AM05 run on orthorhombic Pd₉Al₂In intermetallic (Immm, orthorhombic) (remark: doubtful: it includes the strain energy of another functional's geometry) finished: E_mix (ref. Pd₃In and Pd₃Al, both I4/mmm) = 3.355 meV/atom
AM05 run on orthorhombic Pd₉AlIn₂ intermetallic (Immm, orthorhombic) (remark: doubtful: it includes the strain energy of another functional's geometry) finished: E_mix (ref. Pd₃In and Pd₃Al, both I4/mmm) = 1.605 meV/atom